GaP (F-43m), As on Ga's site at the Ga core of the 30° Shockley partial, Burgers vector 1/6⟨112⟩, line along ⟨110⟩, glide plane (111), core structure: glide set, with its core atoms paired along the line, one defect per 15.4 Å of line
functional: HSE06 on r2SCAN geometries
remark: not checked against measurements; includes the potential of a charged line, which depends on the cell
transition level above the bulk valence band (+2/+1, at the core): 1.24 eV
transition level above the bulk valence band (+1/0, at the core): 1.46 eV

CH3CHI on Mo(110) with 2.9 preadsorbed (CH3)3CN per nm², 1.75 nm² of surface per periodic cell
functional: r2SCAN+rVV10//rev-vdW-DF2
remark: the same calculation in rev-vdW-DF2 missed its lab check on clean surfaces
formation energy (against CH4(g), HI(g) and H2(g)): 2.54 eV

the aqueous cleavage of the Si-N bond of SiF3-NHSiF3 (a cluster model of silicon nitride) by OH⁻, 3 further explicit waters, etchant at 1 mol/L, associative path
functional: LC-ωPBE-D3(BJ)/SMD//B3LYP-D4
remark: this method missed its lab check
Gibbs energy of the reactant complex relative to the separated reactants (25 °C): -30.2 kJ/mol
Gibbs energy of the first transition state relative to the separated reactants (Si-O forms and 2 H transfers, 25 °C): 5.8 kJ/mol
Gibbs energy of the first intermediate relative to the separated reactants (adduct, 25 °C): -98.4 kJ/mol
Gibbs energy of the second intermediate relative to the separated reactants (adduct, 25 °C): -61.9 kJ/mol
Gibbs energy of the third transition state relative to the separated reactants (Si-N breaks and 2 H transfers, 25 °C): -18.0 kJ/mol
Gibbs energy of the product complex relative to the separated reactants (25 °C): -110.5 kJ/mol

bare monoclinic-phase HfO2 (001) substrate, C atom (bonded to H, 2 C and Ru, and to Hf of the surface; one of 2 alike) of intact adsorbed RuCp2, coverage 0.95 × 10¹⁴ cm⁻²
functional: HSE06 ΔSCF on r2SCAN+rVV10 geometries
remark: not checked against measurements; the surface is metastable, as it has a lower form; a bond of the surface opens
core-level C 1s binding-energy shift (relative to C bonded to H, 2 C and Ru in gaseous RuCp2): 0.66 eV

Al3Hf (I4/mmm), free-standing 1.88 nm thick (101) film, D022 structure, 21 atomic layers, both faces Al-terminated and cut 0.90 Å above the next Al layer, 300 K, current along [010], by projection on atomic spheres
functional: r²SCAN
remark: partly reconstructed from the ideal cut
share of the ballistic conductance (layer 7 from the top, Hf): 14.1 %
share of the ballistic conductance (layer 8 from the top, Al): 1.6 %
share of the ballistic conductance (layer 9 from the top, Al): 1.6 %
share of the ballistic conductance (layer 10 from the top, Al): 1.4 %
share of the ballistic conductance (layer 11 from the top, Hf): 15.0 %

ordered Ga0.125Al0.875N (#8), Br-for-N substitution, ordered alloy, 4b site with 3 Al and 1 Ga nearest neighbors at an average distance of 1.90 Å
functional: HSE06
zero phonon line (hole capture at charge +1): 4.27 eV
relaxation energy (hole capture at charge +1): 1.17 eV
mean phonon energy (hole capture at charge +1): 73 meV
lower bound on the Huang Rhys factor (hole capture at charge +1): 15.9
classical barrier to nonradiative capture (hole capture at charge +1): 2.06 eV
emission peak if radiative (hole capture at charge +1): 3.10 eV

the aqueous cleavage of the Si-N bond of Si(CH3)2(NH2)-NHSiH3 (a cluster model of SiCN) by H3PO4 with H3O⁺, 3 further explicit waters, etchant at 1 mol/L, its parts already together, associative path
functional: ωB97M-V/SMD//B3LYP-D4
remark: this method missed its lab check; the vibrations don't confirm a saddle; ωB97M-V's Si-N barriers are far below those from measured etch rates
gas-phase electronic part of the Gibbs energy barrier at 25 °C: 115.1 kJ/mol
continuum solvation part of the Gibbs energy barrier at 25 °C: -94.7 kJ/mol
zero-point part of the Gibbs energy barrier at 25 °C: -0.9 kJ/mol
thermal enthalpy part of the Gibbs energy barrier at 25 °C: -0.5 kJ/mol
entropic (-TΔS) part of the Gibbs energy barrier at 25 °C: 2.0 kJ/mol

hydroxylated α-Al2O3(0001), with 15.3 bridging OH per nm², loss peak (mostly the O-H stretch of OH bonded to two Al; the lower in wavenumber of 2 such) in the infrared difference spectrum (after less before, reacting groups only, field normal to the surface, 20 cm-1 line width) of the step O-H* + SiPh(OMe)3 → O-SiPh(OMe)2* + MeOH, 1.4 nm² cell
functional: r2SCAN+rVV10
remark: such values missed their lab check in r2SCAN+rVV10; the product may have lower forms
harmonic wavenumber: 3819 cm-1